Calculations on the etch step (*Si)3SiH + NH3(g) → (*Si)2SiH(NH2) + *SiH (NH3 breaking the Si-Si back bond) on Si(111) terminated with one H per outermost Si atom (surface area of 1.15 nm² per cell) with transition-state theory on RPBE//r²SCAN+rVV10 (remark: r2SCAN+rVV10 missed its lab check on barriers) yield a log10 of the rate of crossing the barrier in s⁻¹ (from the gas at 1 Torr, per free site, 25 °C) of -33.0, a log10 of the rate of crossing the barrier in s⁻¹ (from the gas at 1 Torr, per free site, 250 °C) of -17.8 and a log10 of the rate of crossing the barrier in s⁻¹ (from the gas at 1 Torr, per free site, 600 °C) of -9.6.
With transition-state theory on rev-vdW-DF2//r²SCAN+rVV10, we obtain for the etch step (*O)SiF3 + HCl(g) → *OH + SiClF3(g) (HCl breaking the last Si-O back bond; once the site has reacted with 1 HF) on α-quartz SiO2(0001) with 9.7 F per nm² (1.44 nm² cell) (remark: r2SCAN+rVV10 missed its lab check on barriers; a higher saddle may lie on the way) a log10 of the rate of crossing the barrier in s⁻¹ (from the gas at 1 Torr, per free site, 25 °C) of -21.2, a log10 of the rate of crossing the barrier in s⁻¹ (from the gas at 1 Torr, per free site, 250 °C) of -11.4, a log10 of the rate of crossing the barrier in s⁻¹ (from the gas at 1 Torr, per free site, 600 °C) of -6.0, a log10 of the rate constant of crossing the barrier in s⁻¹ (from the adsorbed state, 25 °C) of -14.8 and a log10 of the rate constant of crossing the barrier in s⁻¹ (from the adsorbed state, 250 °C) of -4.1.